Crystal & Space group & System & Functional & Remark & Result \\
\hline
Co(CO)$_3$(NO)/m-ZrO$_2$(-111) (clean surface) & - & undissociated, 0.75 molecules/nm² & r²SCAN+rVV10 & - & slab deformation energy 1.77 eV; adsorbate distortion energy 1.84 eV; adsorbate-surface interaction energy E$_{int}$ at the adsorbed geometry -5.00 eV; E$_c$^nl contribution to E$_{ads}$ -0.52 eV \\
HCO on Al/Co-terminated CoAl(110) in the presence of preadsorbed Al(CH$_3$) (3.3 × 10¹⁴ cm⁻²) & - & surface cell area 0.91 nm² & rev-vdW-DF2 & this method missed its lab check on clean surfaces & ΔE$_f$ (vs. CH$_4$(g), H$_2$O(g), H$_2$(g)) 0.83 eV; E$_{ads}$ − E$_{ads}$(clean surface), positive if weaker -0.02 eV \\
wurtzite GaN & P63mc & As on N's site next to Mg on Ga's site, charge 0, spin 1/2, about C3v symmetry, nucleus: Ga with 4 N at 1.94 to 1.95 Å, 4.64 Å from the atom with the most spin, mean of 6 alike & r²SCAN on HSE06 geometries & the isotropic part lacks core polarization; in a test radical the isotropic part was over 25% off the all-electron value & A$_{iso}$(⁶⁹Ga) -5.72 MHz; axial hyperfine coupling constant b of ⁶⁹Ga (with A∥ = a + 2b) 0.88 MHz \\
bismuth at the coincidence interface of copper (111) with silicon-terminated 3C-SiC(111) & - & substitution at the most compressed Cu site, coverage one solute per 0.72 nm², 13 and 9 surface cells matched, relative rotation 13.9°, SiC strained -1.4% and -1.4% & DFT-r2SCAN & not checked against measurements; an idealized interface, with no sites tried inside the SiC & impurity segregation energy with respect to the substitutional position in bulk Cu (negative = attractive) -0.02 eV \\
platinum dialuminide & Fm-3m & S at a vacancy trap on the Al sublattice, S with 4 Pt and 6 Al neighbors, including Al vacancy formation, chemical potentials from gaseous S$_2$ for S and the pure element for Al & RPBE on rescaled r²SCAN geometries & not checked against measurements & solution energy without ZPE correction 1.07 eV; heat of solution with the ZPE correction calculated in r2SCAN 1.08 eV \\
gaseous GeFBr & - & name: bromofluorogermylene & binary-encounter-Bethe (BEB) theory on G0W0 levels//ωB97X-D3(BJ) & not checked against measurements & electron energy at the ionization cross section maximum 69 eV \\
gaseous CF3CN & - & name: trifluoroacetonitrile & G0W0@ωB97X-D3(BJ)//ωB97X-D3(BJ) & not checked against measurements & vertical ionization energy from occupied level 7 (counted from the HOMO, degenerate levels as one) 21.7 eV; vertical ionization energy from occupied level 8 (counted from the HOMO, degenerate levels as one) 22.6 eV; vertical ionization energy from occupied level 9 (counted from the HOMO, degenerate levels as one) 25.9 eV; vertical ionization energy from occupied level 10 (counted from the HOMO, degenerate levels as one) 29.8 eV; vertical ionization energy from occupied level 11 (counted from the HOMO, degenerate levels as one) 39.7 eV \\
the gas-phase ion-pair formation e⁻ + W(CO)5(PMe3) → W(CO)5⁻ + PMe3⁺ + e⁻ & - & - & r²SCAN-D4//ωB97X-D3(BJ) & not checked against measurements & E$_{th}$ (thermochemical, 0 K) 7.42 eV \\
α-cristobalite SiO2(101) with 4.9 Si-H per nm² & - & recoil ejection of Si from the surface, kick along the outward normal to the Si atom, which has 4 Si-O bonds to the surface and lies 2.36 Å below the highest atom, 1.63 nm² cell at 0 K & PBEsol on r²SCAN geometries & not checked against measurements & unrelaxed binding energy of Si (cost of removal as a neutral atom, all atoms fixed) 21.80 eV \\
SiCl3 adsorbed on Si-terminated Mo3Si(110) precovered with 8.9 O per nm² & - & 1.35 nm² cell & RPBE//rev-vdW-DF2 & the same calculation in rev-vdW-DF2 missed its lab check on clean surfaces; the layer has a lower arrangement that the search missed & ΔE$_f$ (vs. HCl(g), SiH$_4$(g), H$_2$(g)) -1.71 eV \\
clean RuAl(110) & - & ordered monolayer of the phosphonic acid C6H6F9O3P (R-PO(OH)2 → RPO3H* + ½ H2, R = 1H,1H,2H,2H-perfluorohexyl), 2.28 molecules per square nanometre, with 2 in the computational cell & BEEF-vdW on rev-vdW-DF2 geometries & not checked against measurements; r2SCAN+rVV10's magnetism here may be an artefact & SAM formation energy per molecule vs the unfunctionalized surface and gas-phase precursor (negative if exothermic) -1.92 eV; work function Φ of the uncoated substrate 4.92 eV \\
α-Al2O3 & R-3c & Ge on Al's site next to Hf on Al's site, charge 0, atom: Hf with 6 O at 2.04 to 2.12 Å and 1 Ge at 2.56 Å, part of the defect & PBEsol ΔSCF on r²SCAN geometries & such values missed their lab check, which had only other elements; the frozen core may make Hf's shifts 10 to 20% too large & Hf 4f core-level binding energy shift relative to substitutional Hf on the Al site in charge state +1 -1.58 eV \\
Ti2AlN & P63/mmc & Rh on N's site & DFT-r2SCAN & - & net Bader charge of rhodium -2.48 e; Rh magnetic moment 0 μB; Ω$_{rel}$ 23.0 Å³; shortest rhodium-titanium distance 2.20 Å; shortest rhodium-aluminum distance 2.69 Å \\
bare Cu(100) & - & ordered monolayer of the amine C10H6F17N (R-NH2 → RNH2*, R = 1H,1H,2H,2H-perfluorodecyl), 3.16 molecules per nm², 1 per cell & optB88-vdW on rev-vdW-DF2 geometries & this kind of calculation missed its lab check; such changes were mostly too negative; noisy by about 0.05 eV & ΔΦ -0.83 eV \\
adsorbed CH$_3$CH$_2$OH → adsorbed CH$_3$CHOH + adsorbed H on Ir(111) bearing 2.5 Me-amd ligands per nm² & - & 1.61 nm² cell, Me-amd: N,N'-dimethylacetamidinate & r²SCAN+rVV10//rev-vdW-DF2 & the same calculation in rev-vdW-DF2 missed its lab check on clean surfaces' barriers; it binds differently on the clean surface; the clean surface's cell may differ in width & transition-state destabilisation relative to the clean surface, both energies referenced to the gas (positive = less stable) 0.16 eV \\
amorphous InGaO_x (In/Ga = 2/1) & - & O atom (bonded to 3 In; to 3 In and 1 Ga without the defect; 1.87 Å from the defect) at an O vacancy (charge +2; the missing O was bonded to 2 In and 2 Ga; nearest metals In at 1.8 Å, Ga at 2.1 Å, In at 2.2 Å, Ga at 2.6 Å and Ga at 3.4 Å) & DFT-r2SCAN & not checked against measurements; a learned potential made the glass; includes a lasting rearrangement of the glass; without the cell's charged background, about 0.2 eV higher per unit of positive charge; with the core hole its sign may differ & initial-state O 1s core-level binding energy shift relative to the O average in the defect-free film -0.44 eV; initial-state ΔBE(O 1s) vs. the same atom without the defect -0.38 eV \\